Simulation summary

Formula; Case; Functional; Remark; Decadic logarithm of the uptake rate ratio r(W(110))/r(HfO2) at 150 °C; Decadic logarithm of the uptake rate ratio r(W(110))/r(HfO2) at 250 °C; Decadic logarithm of the uptake rate ratio r(W(110))/r(HfO2) at 350 °C
bare tungsten(110) versus amorphous HfO2, OH coverage 6.7 nm⁻²; initial uptake of tetrakis(dimethylamido)hafnium with no inhibitor, under 10 Pa of precursor; transition-state theory on rev-vdW-DF2//r²SCAN+rVV10 (no better than guessing on published processes); "this method missed its lab check on sticking probabilities; first steps on ideal surfaces, not a film's selectivity; one patch of a glass that a learned potential made; this approach missed its lab check on selectivity; uptake on W(110) may be too high"; 0.0; 0.0; 0.2